Computed values

crystal; symmetry; system; theory; calculated energy gap [eV]; experimental value
Hf3Co2CuInSb2; Imm2; -; DFT (r2SCAN); 0.76; -
LuYAl₂O₆; P2₁/m; -; hybrid DFT (HSE06); 7.65; -
Na3Ga4Nb3N10; P3m1; -; hybrid DFT (HSE06); 0.00; -
Tl₂GeO₃; R3̄m; non-spin-polarized; hybrid DFT (HSE06); 3.55; -
Ga₆Al₇Sb₁₃; R3; -; hybrid DFT (HSE06); 1.46; -
CsBeSi₃P₅; C2/c; -; hybrid DFT (HSE06); 1.58; -
Ca₂Lu₂O₅; R3̄m; -; hybrid DFT (HSE06); 4.85; -
Ir2ZnAl2; P-3m1; -; DFT (r2SCAN); 0.00; -
CsTh₂I₅; P1; -; hybrid DFT (HSE06); 0.00; -
CdGe₁₁Se₁₂; Pmc2₁; -; hybrid DFT (HSE06); 0.24; -
Hf2TiO6; P21/c; -; r2SCAN0; 6.06; -
BaLa2O4; Fd-3m; -; hybrid DFT (HSE06); 4.87; -
Ba₁₂Sr₄Ca₇Mo₈O₄₅(BO₃); Cm; -; hybrid DFT (HSE06); 0.27; -
TlSe-type TlInSe₂; -; -; an optimally tuned hybrid with spin-orbit coupling; 1.06; band gap = 1.1 eV
ZrTaVIr3Sn2Bi; Cm; -; hybrid DFT (HSE06); 1.50; -
AlGeSe; R3̄m; -; an optimally tuned hybrid with spin-orbit coupling; 1.49; -
ScAl₇N₈; Cm; -; hybrid DFT (HSE06); 5.38; -
AgScS₂; P3m1; -; hybrid DFT (HSE06); 2.58; -
In₆Ga₆O₁₅(AsO₄)₂; P321; -; hybrid DFT (HSE06); 2.49; -
BiOsSe; P2₁/c; -; hybrid DFT (HSE06); 1.20; -
Ba2Ta7O9S; P4/nmm; -; DFT (r2SCAN); 0.00; -
BeSiB₂; I4₁/amd; -; DFT (r2SCAN); 0.00; -
Au₂SiS₃; Fmmm; -; hybrid DFT (HSE06); 2.13; -
CuSc₂₃Se₂₄S₂₄; P1; -; hybrid DFT (HSE06); 0.54; -